DFT results

compound, symmetry, system, method, result
cubic Cs2InScH6, Fm-3m, -, DFT-PBEsol, average volume per atom 18.4 Å³/atom
orthorhombic Zr2Cr2Ni2Si5, Ibam, -, DFT-PBE, magnetic moment 0.00 μB/atom
trigonal GeSiO4, P321, "-2.4% biaxial strain in the (0001) plane, other dimensions held", DFT-r2SCAN, m_h* (harmonic average over directions) 2.118 m₀; strain energy 5.905 meV per atom; direction-averaged in-plane stress σ_ip (positive for tension) -2.057 GPa
tetragonal LiCuPbN2, P-4m2, at 4 GPa, DFT-PBEsol, volume strain ε_V -3.649 %
ferroelectric orthorhombic hafnium dioxide, -, +1.5% biaxial strain in the (001) plane, DFT-PBE, electron effective mass 1.89 m₀
Ga5InN6, P2/m, -, MACE-MPA-0 (machine-learned potential), average volume per atom 10.7 Å³/atom
orthorhombic Y2Mg3Ag5, Amm2, on the lattice of Y2Mg3Cd5, optB88-vdW, density of electronic states g(E) within roughly 0.2 eV on either side of the Fermi level 0.754 states/eV per atom
Hg2STe, P3m1, -1% biaxial strain in the (0001) plane, Stillinger-Weber (force field), average volume per atom 28.7 Å³/atom